Simulation summary

RbTlS [C2/m], neutral Tl vacancy, 36-atom cell, from the pure elements / r²SCAN+D3(BJ) / defect formation enthalpy ΔHf: 1.3 eV
yttrium copper silicide (YCuSi) [P6_3/mmc], neutral yttrium-site vacancy, 24-atom supercell, elemental reference states / r2SCAN / defect formation enthalpy ΔHf: 4.7 eV
calcium magnesium fluoride (CaMgF4) [C2/c], neutral interstitial copper, 24-atom supercell, elemental reference states / SCAN+rVV10 (remark: doubtful: it includes the strain energy of another functional's geometry) / defect formation enthalpy ΔHf: 5.0 eV
half-Heusler FeTeTi, neutral tellurium antisite on the iron site, 48-atom supercell, elemental reference states / MACE-MPA-0 (machine-learned potential) / defect formation enthalpy ΔHf: 3.7 eV
HgI2, neutral Hg vacancy in a sheet, 24-atom cell, Hg-rich / MACE-MPA-0 (machine-learned potential) / defect formation enthalpy ΔHf: 1.6 eV
indium aluminum arsenide (In2AlAs3) [P-3m1], neutral arsenic-site vacancy (next to 6 In), 24-atom supercell, elemental reference states / PBEsol / defect formation enthalpy ΔHf: 0.4 eV
Pb3Se2Te [P2/m], neutral lead-site vacancy (site 4 of 4), 24-atom supercell, elemental reference states / MS2 (remark: doubtful: it includes the strain energy of another functional's geometry) / defect formation enthalpy ΔHf: 2.2 eV
CaIr2Zn4 [I4/mmm], neutral Ir vacancy, 28-atom cell, from the pure elements / optPBE-vdW (remark: doubtful: it includes the strain energy of another functional's geometry) / defect formation enthalpy ΔHf: 1.5 eV
strontium rhodium germanide (SrRhGe3) [I4mm], neutral strontium-site vacancy, 25-atom supercell, elemental reference states / BEEF-vdW (remark: doubtful: it includes the strain energy of another functional's geometry) / defect formation enthalpy ΔHf: 3.4 eV
C3Ge8Sn3 [Cm], neutral tin-site vacancy (site 2 of 3), 42-atom supercell, elemental reference states / PET-OMat-S (machine-learned potential) / defect formation enthalpy ΔHf: 1.0 eV
nickel selenide (Ni2Se3) [R-3c], neutral native selenium interstitial, nickel-rich, 30 atoms/cell / r2SCAN / defect formation enthalpy ΔHf: 3.2 eV
CaTl3 intermetallic [Pm-3m], neutral interstitial boron, calcium-rich, 32 atoms/cell / PET-MAD-S 1.6 (machine-learned potential) / defect formation enthalpy ΔHf: 2.2 eV
Mo4SSe2Te5 [P3m1], neutral selenium-site vacancy (site 2 of 2), 36-atom supercell, elemental reference states / LDA (remark: doubtful: it includes the strain energy of another functional's geometry) / defect formation enthalpy ΔHf: 3.7 eV
niobium tungsten molybdenum sulfide (NbW2MoS8) [Pmm2], neutral sulfur antisite on the tungsten site (site 1 of 2), 24-atom supercell, elemental reference states / LDA (remark: doubtful: it includes the strain energy of another functional's geometry) / defect formation enthalpy ΔHf: 5.2 eV
CaNbO7Si2 [C2], neutral silicon-site vacancy, 33-atom supercell, elemental reference states / PBEsol / defect formation enthalpy ΔHf: 3.7 eV
Ca4Cu [P-1], neutral B interstitial, 30-atom cell, Cu-rich / PBEsol / defect formation enthalpy ΔHf: 0.9 eV
BaClNSr [R3m], neutral interstitial oxygen, 28-atom supercell, elemental reference states / HSE06 / defect formation enthalpy ΔHf: -2.6 eV
lanthanum platinum antimonide (LaPt3Sb) [I4mm], neutral native antimony interstitial, 25-atom supercell, elemental reference states / PET-MAD-S 1.6 (machine-learned potential) (remark: doubtful: the cell, or its vacuum, may be too small for this result) / defect formation enthalpy ΔHf: 1.0 eV
Mn6ZnGeN2 [P4/mmm], neutral N vacancy, 40-atom cell, from the pure elements / PBEsol / defect formation enthalpy ΔHf: 2.0 eV
Zr5AlSn2 intermetallic [C2/c], neutral zirconium antisite on the aluminum site, 32-atom supercell, elemental reference states / r2SCAN / defect formation enthalpy ΔHf: 2.7 eV
Pt8Cu intermetallic [I4/mmm], neutral interstitial hydrogen, platinum-rich, 27 atoms/cell / PET-MAD-S 1.6 (machine-learned potential) / defect formation enthalpy ΔHf: 0.6 eV
CSi5 [P-3m1], neutral silicon-site vacancy (site 2 of 5), silicon-rich, 36 atoms/cell / SevenNet-l3i5 (machine-learned potential) / defect formation enthalpy ΔHf: 1.2 eV
calcium cobalt boride (CaCo3B2) [P6/mmm], neutral interstitial carbon, 36-atom supercell, elemental reference states / r²SCAN+rVV10 / defect formation enthalpy ΔHf: 1.9 eV
alpha-AlF6Na3, neutral fluorine-site vacancy (site 1 of 3), 40-atom supercell, elemental reference states / HSE06 (remark: doubtful: it includes the strain energy of another functional's geometry) / defect formation enthalpy ΔHf: 6.9 eV
yttrium aluminum sulfide (Y4AlS3) [Cmmm], neutral native yttrium interstitial, 32-atom supercell, elemental reference states / PBEsol / defect formation enthalpy ΔHf: 4.3 eV
YTi3Pd12 intermetallic [P4/mmm], neutral palladium-site vacancy (site 5 of 5), 32-atom supercell, elemental reference states / PET-OMat-S (machine-learned potential) / defect formation enthalpy ΔHf: 2.2 eV
strontium copper indium sulfide (SrCuInS3) [Cmcm], neutral strontium-site vacancy, 36-atom supercell, elemental reference states / AM05 (remark: doubtful: it includes the strain energy of another functional's geometry) / defect formation enthalpy ΔHf: 5.0 eV
Mn6BGe2 [P31m], neutral Mn-on-Ge antisite, 27-atom cell, from the pure elements / AM05 (remark: doubtful: it includes the strain energy of another functional's geometry) / defect formation enthalpy ΔHf: 2.7 eV
As4BGaIn2 [Pmm2], neutral arsenic antisite on the indium site, 32-atom supercell, elemental reference states / HSE06 (remark: doubtful: it includes the strain energy of another functional's geometry) / defect formation enthalpy ΔHf: 1.9 eV
Mo2Rh5Co intermetallic [Amm2], neutral molybdenum-site vacancy (site 2 of 2), 32-atom supercell, elemental reference states / optPBE-vdW (remark: doubtful: it includes the strain energy of another functional's geometry) / defect formation enthalpy ΔHf: 2.3 eV
copper indium chromium sulfide (CuInCrS4) [Imma], neutral indium-site vacancy, 28-atom supercell, elemental reference states / HSE06 (remark: doubtful: it includes the strain energy of another functional's geometry) / defect formation enthalpy ΔHf: 4.3 eV
Ba2Sr2Pd intermetallic [P4/mmm], neutral interstitial nitrogen, 30-atom supercell, elemental reference states / r²SCAN+SOC (remark: doubtful: it includes the strain energy of another functional's geometry) / defect formation enthalpy ΔHf: -1.4 eV